Task: estimate the TM result for monoclinic HgKC3N3S3 [P21/m].
Answer: theoretical width of the largest electronic gap close to EF 2.101 eV and theoretical HOMO-LUMO energy gap ΔEHL 2.101 eV